Calculated properties

Task: estimate the HSE06 result for a Pb-on-In substitution in AlInLi2Se4 [I-42m] (1/4 substitution).
Answer: theoretical gap between filled and empty levels 0.000 eV

Q: What does PBEsol+D3 give for a Ge-on-P substitution (site 2 of 4) in AlIn5P4Sb2 [P1] (1/8 substitution)?
A: The theoretical gap between filled and empty levels is 0.000 eV.

Q: What does r2SCAN+D3(BJ) give for a W-on-Bi substitution (site 2 of 2) in monoclinic barium bismuth oxide [C2/m] (1/6 substitution) (remark: doubtful: a missing or small moment may come from starting with too little spin, or none)?
A: The theoretical gap between filled and empty levels is 0.000 eV.

Task: estimate the LDA result for a sheet of ZnBi2F12.
Answer: theoretical gap between filled and empty levels 2.470 eV

Q: What does LDA give for AgCs2Cl [Cmcm]?
A: The theoretical gap between filled and empty levels is 0.000 eV.

Task: estimate the optPBE-vdW result for S substituting for As (site 2 of 2) in CaAs2 [P21/m] (1 in 16).
Answer: theoretical gap between filled and empty levels 0.000 eV

Q: What does HSE06 give for a Sn-on-Ga substitution (4-fold site) in VGa4O8 [C2/m] (1/8 substitution)?
A: The theoretical gap between filled and empty levels is 1.121 eV, the net spin moment of the cell is 3 μB and the largest spin moment on one atom is 1.595 μB.

Q: What does rVV10 give for a neutral Te interstitial in Ga8Te3Se5 [Pm] (calculated in a cell of 32 atoms)?
A: The theoretical gap between filled and empty levels is 0.079 eV.

Task: estimate the HSE06 result for a Co-on-Cu substitution in GaCuBe2Se4 [I-42m] (1/4 substitution).
Answer: theoretical gap between filled and empty levels 1.338 eV, net spin moment of the cell 2 μB and largest spin moment on one atom 1.884 μB

Q: What does r²SCAN give for SnSi2Ge3 [P6_3mc]?
A: The theoretical gap between filled and empty levels is 0.000 eV.

Q: What does PBEsol give for a neutral As vacancy (next to 4 B) in Ga2AlB2As5 [R3m] (30-atom cell)?
A: The theoretical gap between filled and empty levels is 0.000 eV.

Task: estimate the HSE06 result for Ga7N2P4As [Cm].
Answer: theoretical gap between filled and empty levels 0.000 eV

Task: estimate the LDA result for an In-on-Sn substitution (site 1 of 2) in Si3Ge2Sn [Pmm2] (1/4 substitution).
Answer: theoretical gap between filled and empty levels 0.000 eV

Q: What does HSE06 give for neutral H at an interstitial site in Cu2MgO4 [I4_1/amd] (calculated in a cell of 28 atoms)?
A: The theoretical gap between filled and empty levels is 0.793 eV, the net spin moment of the cell is 1 μB and the largest spin moment on one atom is 0.701 μB.

Q: What does rVV10 give for Te substituting for Cl in PdSe6Cl2 [P21/c] (25% Te)?
A: The theoretical gap between filled and empty levels is 0.000 eV.

Task: estimate the PBEsol result for VZrO4 [C2/m].
Answer: theoretical gap between filled and empty levels 0.206 eV

Q: What does HSE12 give for Pd substituting for V (site 3 of 3) in BaV3O8 [P21/m] (1 in 12)?
A: The theoretical gap between filled and empty levels is 1.951 eV, the net spin moment of the cell is 3 μB and the largest spin moment on one atom is 0.780 μB.

Task: estimate the rVV10 result for an Ag-on-W substitution in tungstenite (tungsten disulphide) [P6_3/mmc] (1/8 substitution).
Answer: theoretical gap between filled and empty levels 0.000 eV

Q: What does HSE06 give for a Ga-on-Si substitution in Sn3Ge8Si [P3m1] (1/4 substitution)?
A: The theoretical gap between filled and empty levels is 0.000 eV.

Task: estimate the r²SCAN result for the neutral Ge vacancy (site 8 of 10) in Sn5Ge10Si [P3m1] (calculated in a cell of 48 atoms).
Answer: theoretical gap between filled and empty levels 0.000 eV

Q: What does r2SCAN+D3(BJ) give for a Zn-on-Bi substitution (next to 3 Bi) in sulphotsumoite (Bi3Te2S) (16.7% Zn doping)?
A: The theoretical gap between filled and empty levels is 0.000 eV.

Task: estimate the HISS result for the neutral Si vacancy (site 4 of 6) in SnSi6 [C2/m] (calculated in a cell of 42 atoms).
Answer: theoretical gap between filled and empty levels 0.000 eV and largest spin moment on one atom 0.045 μB

Task: estimate the DD-RSH-CAM result for a Pt-on-Bi substitution (site 2 of 2) in triclinic bismuth orthotantalate (1/4 substitution).
Answer: theoretical gap between filled and empty levels 2.614 eV, net spin moment of the cell 1 μB and largest spin moment on one atom 0.520 μB

Q: What does SCAN+rVV10 give for a Sb-on-Pb substitution in PbRbAs [P6_3mc] (1/8 substitution)?
A: The theoretical gap between filled and empty levels is 0.000 eV.

Q: What does N12 give for Li substituting for Ge in orthorhombic CuGeO3 [Pmma] (1 in 6) (remark: not the ground state)?
A: The theoretical gap between filled and empty levels is 0.000 eV.

Task: estimate the LDA result for Al3Ga5As2Sb6 [Pm].
Answer: theoretical gap between filled and empty levels 0.000 eV

Task: estimate the HSE06 result for Si substituting for Ga (site 7 of 7) in Ga7P3As3Sb [Imm2] (1 in 14).
Answer: theoretical gap between filled and empty levels 0.000 eV

Task: estimate the LDA result for an As-on-N substitution (site 4 of 4) in Sc6YN7 [Immm] (1/14 substitution).
Answer: theoretical gap between filled and empty levels 0.000 eV

Q: What does r²SCAN give for a Mg-on-Mn substitution (next to 4 Co and 4 Mn) in AlCoMn2 [F-43m] (1/16 substitution)?
A: The theoretical gap between filled and empty levels is 0.000 eV.

Task: estimate the HSE06 result for a Ge-on-Ga substitution (next to 4 As) in Ga2In2As3Sb [Pmm2] (1/8 substitution).
Answer: theoretical gap between filled and empty levels 0.000 eV

Q: What does HSE06 give for a vanadium-on-Mg substitution in chalcopyrite magnesium germanium diarsenide (1/10 substitution)?
A: The theoretical gap between filled and empty levels is 0.995 eV, the net spin moment of the cell is 3 μB and the largest spin moment on one atom is 2.503 μB.

Q: What does HSE06 give for a Ga-on-Pd substitution in L12 SnPd3 (1/24 substitution)?
A: The theoretical gap between filled and empty levels is 0.000 eV.